First-principles data

According to DFT-r2SCAN, orthorhombic Ti3Bi4O12 (space group Aea2, orthorhombic) has an effective mass of holes in the b direction of 1.2 m₀ and a hole effective mass along [001] of 1.3 m₀.
According to DFT-r2SCAN, Ba2LuB2O6Cl (space group P21/m, monoclinic) has an atomic volume of 15.7 Å³ per atom.
According to DFT-r2SCAN, GaNi15Sb4 (space group P4/mmm, tetragonal) has a nearest-neighbour Ni–Ga distance of 2.50 Å, a minimum Ni–Ni interatomic distance of 2.50 Å and a nearest-neighbour Ni–Sb distance of 2.58 Å.
At the DFT-r2SCAN level, Y2Mg3Zn2 (space group C2/m) shows a Bader volume averaged over Y sites of 19.5 Å^3, a Bader volume averaged over Mg sites of 16.4 Å^3 and a Bader volume averaged over Zn sites of 36.6 Å^3.
At the DFT-r2SCAN level, Ga2NiLa (space group R-3m, rhombohedral) shows a plasma frequency ωp of 4.06 eV, a root mean square (RMS) electron velocity on the Fermi surface of 4.65 ×10⁵ m/s, a product of resistivity and mean free path of 15.0 ×10⁻¹⁶ Ω m², a minimum plasma frequency of 2.59 eV, a highest plasma frequency ωp in any direction of 4.62 eV and a best-axis ρλ of 12.2 ×10⁻¹⁶ Ω m².
At the DFT-r2SCAN level, V2BeO6 (space group C2/c, monoclinic) shows a mean net atomic charge of Be from Bader analysis of 1.77 e, a mean net atomic charge of V from Bader analysis of 2.31 e and a mean net atomic charge of O from Bader analysis of -1.07 e.
At the DFT-r2SCAN level, Ir6SrGe3Si (space group P-6m2, hexagonal) shows an atomic volume of 15.7 Å³ per atom.
According to DFT-r2SCAN, FeTa3B7 (space group Cmcm, orthorhombic) has a mean net atomic charge of Ta from Bader analysis of 1.55 e, a mean net atomic charge of Fe from Bader analysis of 0.32 e and a mean net atomic charge of B from Bader analysis of -0.71 e.